Calculated properties

* La3Pt3Ni (space group Imm2), (100) surface, 6.0 Å film: HSE06 vacuum work function 3.47 eV
* Ti4MoBi (space group C2/m), (010) surface, 6.8 Å film: HSE06 vacuum work function 3.35 eV
* Zr4N3 (space group I4/mmm), (100) surface, 6.8 Å film: PBEsol vacuum work function 2.74 eV
* Nb3In(110) surface (space group No. 123), film thickness 9.6 Å: PBEsol vacuum work function 4.70 eV
* CrIr3 (space group Pmmn), (100) surface, 8.5 Å film: PBEsol vacuum work function 5.45 eV
* NbCo5(100) surface (space group No. 65), film thickness 5.3 Å: r²SCAN vacuum work function 4.36 eV
* BaMnN3, (100) film, about 8 Å thick (on the ordered crystal's own axes): r²SCAN vacuum work function 3.72 eV
* YbHgSn (space group P63mc), (11-20) surface, 9.6 Å film: TM (remark: doubtful: the cells may differ in a second way, such as a distortion that only some of them made, so their differences needn't come from the stated change) vacuum work function 4.05 eV
* TaMo3Se8 (space group No. 6), sheet, 2-layer stack: r²SCAN vacuum work function 5.50 eV
* SrAg2GaSi, (100) film, around 9 Å in thickness, indices relative to the ordered structure's axes: TM vacuum work function 3.51 eV
* Au2Sn3 (space group R-3c), (10-11) surface, 5.9 Å film: HSEsol+SOC vacuum work function 4.44 eV
* osmium ditelluride, (010) film, thickness ~13 Å, S replacing the outermost Te atoms: PBEsol vacuum work function 4.76 eV
* TbRh2Ge2(100) surface (space group No. 139), film thickness 8.2 Å: HSE06 vacuum work function 4.10 eV
* Zr4FeGa(110) surface (space group No. 124), film thickness 9.1 Å: r²SCAN vacuum work function 3.12 eV
* Ti2RuB2(100) surface (space group No. 127), film thickness 5.8 Å: r²SCAN vacuum work function 3.81 eV
* Ti3Mo2Zn(101) surface (space group No. 123), film thickness 12.0 Å: PBEsol vacuum work function 3.52 eV
* FeCo3Pd2 (space group P3m1), (11-20) surface, 7.8 Å film: HSEsol vacuum work function 4.35 eV
* YTi2Ru3(110) surface (space group No. 123), film thickness 6.6 Å: PBEsol vacuum work function 4.19 eV
* Ta2CrS6 (space group No. 12), sheet, 2-layer stack: PBEsol vacuum work function 5.44 eV
* Mg3PtAu2 (space group P4/mmm), (101) surface, 12.1 Å film: BEEF-vdW vacuum work function 4.00 eV
* LaNi2Zn5(010) surface (space group No. 71), film thickness 7.2 Å: r²SCAN vacuum work function 3.93 eV
* Cu2TiTe3, sheet: r2SCAN+SOC vacuum work function 4.51 eV
* Ag5Cu4(010) surface (space group No. 69), film thickness 8.1 Å: optPBE-vdW vacuum work function 4.54 eV
* Zr2Sn(001) surface (space group No. 62), film thickness 13.7 Å: r2SCAN+SOC vacuum work function 3.23 eV